DFT results

crystal & case & method & remark & result \\
\hline
the reaction Rh(acac)(cod)* → Rh(CH3C(O)CHC(CH2)O)(cod)* + H* on Rh(111) precovered with 23.5 B per nm² & 1.57 nm² cell, acac: acetylacetonate, cod: 1,5-cyclooctadiene & RPBE//rev-vdW-DF2 & the surface itself rearranges; an adsorbed state may be short-lived; the layer has a lower arrangement that the search missed; the search may have missed a lower arrangement of the layer & activation barrier from the adsorbed reactant 1.38 eV \\
CH₃CH₂CHC* → CH₃CHCHC* + H*, Al/Cu-terminated θ-CuAl₂(101) & - & rev-vdW-DF2 & this method missed its lab check & activation barrier from the adsorbed reactant 1.16 eV \\
the reaction Mo(PhEt)2* → Mo(cyclo[C(CHCH3)CHCHCHCHCH])(PhEt)* + H* on Mo(321) precovered with 5.4 CO per nm² & 1.67 nm² cell, PhEt: ethylbenzene & rev-vdW-DF2 & this method missed its lab check on clean surfaces' barriers; an adsorbate's ring lies on the surface, and has nearly left its metal; the barrier may be too low, as DFT didn't follow the whole path & activation barrier from the adsorbed reactant 0.71 eV \\
Ru(acac)2(CO)₂* → Ru(acac)(CO)₂* + acac* on Ru(10-15) with 5.9 NH nm⁻² preadsorbed & 1.69 nm² cell, acac: acetylacetonate & RPBE//rev-vdW-DF2 & the layer rearranges into a higher form than its reference, and a lower one may exist; the search may have missed a lower arrangement of the layer; DFT didn't follow the whole path; the reactant is unbound in this method, so this means little & activation barrier from the adsorbed reactant 1.09 eV \\
reaction SiCl₄* → SiCl₃* + Cl* on Si-terminated TaSi₂(10-12) precovered with 3.9 N(CH₃)₂ per nm² & 1.53 nm² cell & RPBE//rev-vdW-DF2 & the barrier may be too low, as DFT didn't follow the whole path; the reactant is unbound in this method, so this means little & activation barrier from the adsorbed reactant 1.85 eV \\
surface reaction AlH(CH₂CHCH₂)_ads → AlH_ads + CH₂CHCH₂_ads on Ni₂Al₃(10-11), Al termination & - & rev-vdW-DF2 & this method missed its lab check; the saddle has no imaginary mode on a rigid slab; the barrier may be too low, as DFT didn't follow the whole path; the barrier may be far too high, as the path may not begin at the reactant's lowest pose & activation barrier from the adsorbed reactant 0.70 eV \\
CH₃CH₂OH* decomposition to CH₂CH₂OH* + H* over Ir(111) in the presence of coadsorbed ethylcyclopentadienyl (EtCp) at 1.9 nm⁻² & 1.61 nm² cell & RPBE//rev-vdW-DF2 & - & activation barrier from the adsorbed reactant 1.42 eV; reverse activation barrier from the separately adsorbed products 1.19 eV \\
Br transfer from adsorbed SiBr₃CH₃ to the Mo/Si-terminated tetragonal MoSi₂(110) surface to give SiBr₂CH₃* and Br* & - & rev-vdW-DF2 & this method missed its lab check; further bonds break past the saddle & activation barrier from the adsorbed reactant 0.36 eV; energy of the transition state relative to the gas-phase reactant -1.93 eV \\
the reaction SiClI2* → SiClI* + I* on Co/Si-terminated CoSi2(110) & - & rev-vdW-DF2 & this method missed its lab check; the saddle has no imaginary mode on a rigid slab & activation barrier from the adsorbed reactant 0.11 eV \\
reaction Ni(CH2CHCH2)(Cp)* → Ni(CH2CHCH2)* + (Cp)* on Al/Ni-terminated NiAl(110) precovered with 3.0 (Cp) per nm² & 1.64 nm² cell & RPBE//rev-vdW-DF2 & the barrier may be too high, as the path starts above the reactants' lowest state; DFT didn't follow the whole path; the reactant is unbound in this method, so this means little & activation barrier from the adsorbed reactant 3.15 eV \\
the reaction TaCp(CO)3* → TaCp(CO)2* + CO* on N-terminated ε-TaN(10-11) & - & RPBE//rev-vdW-DF2 & the saddle has no imaginary mode on a rigid slab; an earlier saddle may be higher & activation barrier from the adsorbed reactant 0.11 eV \\
the reaction Al(N(CH3)2)(acac)* → Al(acac)* + N(CH3)2* on Al/Ru-terminated RuAl(110) & acac: acetylacetonate & r²SCAN+rVV10//rev-vdW-DF2 & the same calculation in rev-vdW-DF2 missed its lab check; the slab's lower magnetic state isn't used & activation barrier from the adsorbed reactant 0.76 eV \\